Ir4CuAlGa2 (Amm2)
functional: r²SCAN+SOC
remark: doubtful: it includes the strain energy of another functional's geometry
energy of mixing from Ir4CuGa3 and Ir4CuAl3 in the I4/mmm structure: 2.788 meV/atom

orthorhombic Ir-Cu-Al-Ga compound Ir4CuAl2Ga (Fmm2)
functional: PET-OMAD-S (machine-learned potential)
energy of mixing from Ir4CuGa3 and Ir4CuAl3 in the I4/mmm structure: 3.971 meV/atom